Simulation summary

At the r2SCAN+rVV10 level, a free-standing (001) film of 4 cation layers cut from polar orthorhombic (Pca21) Hf0.5Zr0.5O2 (polar axis c, Hf and Zr in alternate planes, with 2 H2O taken up on each face and 1 × (H⁺ taken off on the positive face and H⁺ added on the negative face) per 26 Å² cell) (remark: not checked against measurements; sensitive to the arrangement of H; the k-mesh can miss a band edge) shows an EA (bulk band edge, positive polar face) of 1.49 eV and an EA (bulk band edge, negative polar face) of 1.08 eV. According to r2SCAN+rVV10, a free-standing (110) slab of monoclinic (P21/c) ZrO2 with 8 cation layers (-3% in-plane biaxial strain, unpassivated) (remark: not checked against measurements; the k-mesh can miss a band edge) has an electron affinity (EA) based on the bulk conduction band edge, averaged over the top and bottom surfaces of 1.73 eV. According to HSE06 on r2SCAN+rVV10 geometries, a free-standing (101) film of 8 cation layers cut from polar orthorhombic (Pca21) HfO2 (polar axis c, with 1 HF taken up on each face per 36 Å² cell) (remark: not checked against measurements; sensitive to the arrangement of H; the k-mesh can miss a band edge) has an EA (bulk band edge, positive polar face) of 1.26 eV and an EA (bulk band edge, negative polar face) of 4.03 eV.